hydroxyl-covered (0001) face of alpha-Al2O3 bearing 15.3 bridged OH groups per square nanometre, Hf atom (bonded to 4 Cl, and to 3 O of the surface) of intact adsorbed HfCl4, surface concentration Γ = 0.73 nm⁻² | r2SCAN on r2SCAN+rVV10 geometries | Bader charge on Hf in the ground state: 2.53 e | net Bader charge of the core-ionized hafnium atom, core-hole charge included: 2.54 e | Bader electron gain ΔN of the adsorbate in response to core ionization (overestimates the transferred charge): 0.32
HfZrO4 in Pc, N on O's site next to Si on Hf's site, polar orthorhombic phase, Hf and Zr in alternate (001) planes, charge -1, on the O site with 2 Hf at 2.12 to 2.24 Å and 2 Zr at 2.15 to 2.26 Å, atom: Hf with 6 O at 2.03 to 2.29 Å and 1 N at 2.23 Å, 2.2 Å from the defect | r2SCAN | ground-state Bader charge of Hf: 2.63 e | defect-induced change in the Bader charge on hafnium: -0.03 e